Computed values

formula; symmetry; method; atomic volume [Å³ per atom]
LaAl3S6; R3; DFT (r2SCAN); 19
Sc6InGaN8; C2; DFT (PBEsol); 11